PbSb2Te4 (R-3m): theory against experiment

### Lattice constant a
| source | value | notes |
|---|---|---|
| rev-vdW-DF2 | 4.393 Å | calculated |
| r2SCAN+rVV10 | 4.367 Å | calculated |
| expt. | 4.351 Å | trigonal |

### Lattice constant c
| source | value | notes |
|---|---|---|
| r2SCAN+rVV10 | 42.39 Å | calculated |
| rev-vdW-DF2 | 41.74 Å | calculated |
| expt. | 41.712 Å | trigonal |